Simulation summary

Crystal & Symmetry & System & Method & Result \\
\hline
tetragonal lithium beryllium chloride Li$_{2}$BeCl$_{4}$ & I$\bar{4}$ & gap: G0W0 & the Bethe-Salpeter equation (on r²SCAN's bands) & lowest singlet exciton binding energy from the Bethe–Salpeter equation 1.265 eV; E(first bright exciton) − E(S$_{1}$) 0.000 meV; total oscillator strength f$_{tot}$ of the first bright exciton 1.65 per nm³; exciton singlet–triplet splitting 275.9 meV \\
NaLi2AsS4 & I-42m & - & DFT (r2SCAN) & magnetic moment per atom 0.00 Bohr magnetons per atom \\
hexagonal lanthanum fluoride selenide & P6$_{3}$/mmc & temperature: 300 & Boltzmann equation in PET-MAD (on a structure that the potential relaxed and DFT didn't) & phonon mean free path at 50% cumulative lattice thermal conductivity at 300 K (BTE, machine-learning potential) 13.3 nm \\
Lu3InGe4O14 & R-3m & - & DFT (r2SCAN) & formation enthalpy -2.58 eV atom⁻¹ \\
cubic intermetallic PdPt$_{7}$ & Fm$\bar{3}$m & - & PBEsol with the coupling to phonons & Sommerfeld coefficient 55.45 mJ/(mol K²) \\
tetragonal scandium mercury hydride Sc$_{2}$HgH$_{2}$ & I4/mmm & - & DFT (PBEsol) & magnetic moment per atom 0.00 Bohr magnetons per atom \\
monoclinic Ti$_{2}$O$_{3}$(C$_{2}$O$_{4}$) & C2/m & - & r²SCAN+rVV10, harmonic & frequency of the lowest-lying optic mode at the Brillouin-zone centre (r²SCAN, imaginary taken as negative) 145 cm^-1; highest optical phonon frequency at the Gamma point calculated with r2SCAN without LO/TO splitting 1705 cm^-1; min. cell-doubling phonon freq. (r2SCAN, imaginary as negative) 32 cm^-1; wavenumber of the largest imaginary mode at the r²SCAN level (written as negative, 0 if absent) 0 cm^-1; ω$_{max}$ (r2SCAN) 1797 cm^-1; phonon DOS centroid (r2SCAN) 545 cm^-1 \\
Sr2H2ICl & P4mm & - & crystal optics for second-harmonic generation (r²SCAN's bands, shifted to HSE06's gap) & optical anisotropy Δn (1064 nm) 0.014 \\